- Cd3Mg3Se5Te (P3m1, #156), As(Se) (site 5 of 5), sublattice concentration 1/20: HSE (remark: doubtful: it includes the strain energy of another functional's geometry) substitution energy 3.06 eV
- Cu3TaSe2Te2 (Cmm2), Ag substituting for Cu (site 2 of 2), 1 in 12: PET-OMAD-S (machine-learned potential) substitution energy 0.20 eV